DFT results

* trigonal Al1 Co2 Si2(10-10) (space group P-3m1, trigonal), 13.5 Å thick layer: PBEsol DOS near E_F (about ±0.2 eV) 0.407 states/eV per atom
* tetragonal Au4 Ge1 Mg5 (space group P4/mmm, tetragonal): v2-sregTM DOS near E_F (about ±0.2 eV) 0.271 states/eV per atom
* monoclinic Fe1 S2 Tl1 (space group C2/m, monoclinic): r2SCAN+rVV10 (remark: not the ground state; doubtful) DOS near E_F (about ±0.2 eV) 0.623 states/eV per atom
* monoclinic Mo8 Ta3(110) (space group C2/m, monoclinic), 8.3 Å thick layer: r2SCAN DOS near E_F (about ±0.2 eV) 0.734 states/eV per atom
* orthorhombic Cu1 Ir2 Mg3(100) (space group Cmmm, orthorhombic), 6.4 Å thick layer: PBEsol DOS near E_F (about ±0.2 eV) 0.553 states/eV per atom
* tetragonal Ca1 Si4 Sr1(100) (space group I-4m2, tetragonal), 4.3 Å thick layer: HSE03+SOC DOS near E_F (about ±0.2 eV) 0.528 states/eV per atom
* La4Y4Sc (space group I4/mmm), (101) surface, 9.1 Å film: vdW-DF3-opt1 DOS near E_F (about ±0.2 eV) 2.061 states/eV per atom
* monoclinic Ga1 La4 Sb1(100) (space group C2/c, monoclinic), 12.3 Å thick layer: rev-vdW-DF2 DOS near E_F (about ±0.2 eV) 1.311 states/eV per atom